First-principles data

## tetragonal HfTiZr2O8 (hafnium titanium zirconium oxide) (P-42m, tetragonal), +3% uniaxial deformation along [001], cell otherwise fixed
PBE results
remark: doubtful
direction-averaged hole mass mh (harmonic mean): 2.886 m₀